DFT results

Task: estimate the DFT-r2SCAN result for a thin (100)-oriented layer of Au4Ag5In (ca. 7 Å thick, in the ordered crystal's own setting, outermost Ag sites occupied by Li).
Answer: calculated band gap 0.0 eV

Q: What does rVV10 give for a free-standing 2D crystal of monoclinic Zr2Pt3Se10 (space group C2/m) (1L nanosheet)?
A: The calculated band gap is 0.7 eV.

Q: What does DFT-HSE06 give for monoclinic BaInGa2Ge (space group C2)?
A: The calculated band gap is 0.0 eV.

Task: estimate the HSE12 result for the (11-20) surface plane of rhombohedral HfTi3C2N2 (space group R3m) (6.1 Å thick layer).
Answer: calculated band gap 0.0 eV

Task: estimate the DFT-HSE06 result for the (100) surface plane of tetragonal Tl2ZnF4 (space group I4/mmm) (8.2 Å thick layer).
Answer: calculated band gap 5.1 eV

Q: What does GAM give for the (11-20) surface of BeHfSi (space group P63/mmc) (7.4 Å film)?
A: The calculated band gap is 0.0 eV.

Task: estimate the DFT-PBEsol result for hexagonal Ru4Pt (space group P6_3/mmc).
Answer: calculated band gap 0.0 eV

Task: estimate the DFT-PBEsol result for the (11-20) surface plane of hexagonal ZrCuAl (space group P-6m2) (6.3 Å thick layer).
Answer: calculated band gap 0.0 eV

Task: estimate the DFT-r2SCAN result for hexagonal TiPdGe (space group P-6m2).
Answer: calculated band gap 0.0 eV

Task: estimate the HISS result for a thin (100)-oriented layer of AgBS2 (ca. 13 Å thick, in the ordered crystal's own setting, outermost S sites occupied by O).
Answer: calculated band gap 2.8 eV

Task: estimate the HSE12s result for the (111) surface plane of cubic Sc6Si2C (space group Fm-3m) (20.0 Å thick layer).
Answer: calculated band gap 0.0 eV

Q: What does DFT-HSE06 give for the (010) surface plane of orthorhombic ordered Ta0.5Nb0.5Mo (space group Cmm2) (9.2 Å thick layer)?
A: The calculated band gap is 0.0 eV.